DFT results

At the r²SCAN level, hexagonal AlVB4 [No. 191] shows a max. atomic moment of 0.66 μB, a magnetic polarization J of 0.00 T, an abs(P(E_F)) of 0.00 % and a ferromagnetic stabilization energy relative to the lowest competing magnetic order of -20 meV per magnetic atom.
In experiments on GaMn (L1_0, P4/mmm), the saturation magnetisation is 0.78 T. According to r²SCAN, rhombohedral GaMn [No. 166] has a max. atomic moment of 3.48 μB, a magnetic polarization J of 0.00 T, an abs(P(E_F)) of 0.00 % and a ferromagnetic stabilization energy relative to the lowest competing magnetic order of -62 meV per magnetic atom.
According to r2SCAN+rVV10, hexagonal Sn7V12HfCsSb7 [No. 187] has a max. atomic moment of 1.00 μB, a magnetic polarization J of 0.00 T, an abs(P(E_F)) of 0.00 % and a ferromagnetic stabilization energy relative to the lowest competing magnetic order of -14 meV per magnetic atom.
According to r²SCAN, orthorhombic Ru2PbTlO7 [No. 74] has a max. atomic moment of 1.09 μB, a magnetic polarization J of 0.00 T, an abs(P(E_F)) of 0.00 % and a ferromagnetic stabilization energy relative to the lowest competing magnetic order of -48 meV per magnetic atom.
At the r²SCAN level, AgOsO3 [R-3c] shows a max. atomic moment of 1.02 μB, a magnetic polarization J of 0.00 T and a ferromagnetic stabilization energy relative to the lowest competing magnetic order of -181 meV per magnetic atom.
According to r2SCAN+U+rVV10, BiNi2TaRe2O14 [P3] has a max. atomic moment of 1.72 μB, a magnetic polarization J of 0.00 T and a ferromagnetic stabilization energy relative to the lowest competing magnetic order of -1 meV per magnetic atom.
According to r²SCAN, orthorhombic Co4Hf3Si4 [No. 71] has a max. atomic moment of 0.56 μB, a magnetic polarization J of 0.15 T, an abs(P(E_F)) of 1 % and a ferromagnetic stabilization energy relative to the lowest competing magnetic order of 6 meV per magnetic atom.
According to r²SCAN, Co3B2O6 kotoite has a max. atomic moment of 2.56 μB, a magnetic polarization J of 0.00 T and a ferromagnetic stabilization energy relative to the lowest competing magnetic order of -12.6 meV per magnetic atom.
According to r2SCAN+U, triclinic TaScMn2O6 [No. 1] has a max. atomic moment of 4.16 μB, a magnetic polarization J of 0.00 T and a ferromagnetic stabilization energy relative to the lowest competing magnetic order of -12 meV per magnetic atom.
According to r²SCAN, hexagonal Ga2Ni3Zr [No. 194] (remark: the magnetic order is undecided) has a max. atomic moment of 0.24 μB, a magnetic polarization J of 0.00 T, an abs(P(E_F)) of 0.00 % and a ferromagnetic stabilization energy relative to the lowest competing magnetic order of -2 meV per magnetic atom.
According to r²SCAN, monoclinic CdPd5 [No. 12] (remark: the magnetic order is undecided) has a max. atomic moment of 0.12 μB, a magnetic polarization J of 0.06 T, an abs(P(E_F)) of 32 % and a ferromagnetic stabilization energy relative to the lowest competing magnetic order of 1 meV per magnetic atom.
According to r²SCAN, cubic TaFe2Si [No. 225] has a max. atomic moment of 1.34 μB, a magnetic polarization J of 0.00 T, an abs(P(E_F)) of 0.00 % and a ferromagnetic stabilization energy relative to the lowest competing magnetic order of -93 meV per magnetic atom.
At the r2SCAN+rVV10 level, AlCr2N3 [P-3m1] shows a max. atomic moment of 2.31 μB, a magnetic polarization J of 0.00 T and a ferromagnetic stabilization energy relative to the lowest competing magnetic order of -254 meV per magnetic atom.
At the r²SCAN level, cubic GaPtHf [No. 216] shows a max. atomic moment of 0.19 μB, a magnetic polarization J of 0.14 T and an abs(P(E_F)) of 56 %.
According to PBEsol, tetragonal CoNdSi [No. 129] (remark: 4f moments left out; the magnetic order is undecided) has a max. atomic moment of 0.32 μB, a magnetic polarization J of 0.06 T, an abs(P(E_F)) of 61 % and a ferromagnetic stabilization energy relative to the lowest competing magnetic order of 1 meV per magnetic atom.
At the r²SCAN level, Mo3Co2Si3 [Pm] (remark: the magnetic order is undecided) shows a max. atomic moment of 0.97 μB, a magnetic polarization J of 0.00 T, an abs(P(E_F)) of 0.00 % and a ferromagnetic stabilization energy relative to the lowest competing magnetic order of -2 meV per magnetic atom.
According to r2SCAN+U, orthorhombic Cu2La2O5 [No. 55] has a max. atomic moment of 0.59 μB, a magnetic polarization J of 0.00 T and a ferromagnetic stabilization energy relative to the lowest competing magnetic order of -161 meV per magnetic atom.
At the r2SCAN+U level, triclinic Mo3Ca2O8 [No. 2] (remark: the magnetic order is undecided) shows a max. atomic moment of 1.08 μB and a magnetic polarization J of 0.13 T.
At the r2SCAN0 level, rhombohedral Pd7Zn6PbF42 [No. 148] (remark: the magnetic order is undecided) shows a max. atomic moment of 1.48 μB and a magnetic polarization J of 0.03 T.
According to r²SCAN, cubic Co7Sc4Ge6 [No. 229] has a max. atomic moment of 0.88 μB, a magnetic polarization J of 0.00 T and an abs(P(E_F)) of 0.00 %.
At the r²SCAN level, rhombohedral Pt2Co [No. 166] shows a max. atomic moment of 2.22 μB, a magnetic polarization J of 0.00 T, an abs(P(E_F)) of 0.00 % and a ferromagnetic stabilization energy relative to the lowest competing magnetic order of -25 meV per magnetic atom.
According to r²SCAN, monoclinic Ti2KSi4O12 [No. 12] (remark: the magnetic order is undecided) has a max. atomic moment of 0.35 μB, a magnetic polarization J of 0.00 T and a ferromagnetic stabilization energy relative to the lowest competing magnetic order of 0.0 meV per magnetic atom.
According to r2SCAN+rVV10, monoclinic RuCd7Ag16Si8Te8Se24 [No. 8] has a max. atomic moment of 2.31 μB, a magnetic polarization J of 0.00 T and a ferromagnetic stabilization energy relative to the lowest competing magnetic order of -5 meV per magnetic atom.
At the r²SCAN level, Cu7NiO4 [R-3m] shows a max. atomic moment of 0.64 μB, a magnetic polarization J of 0.08 T and a ferromagnetic stabilization energy relative to the lowest competing magnetic order of 1 meV per magnetic atom.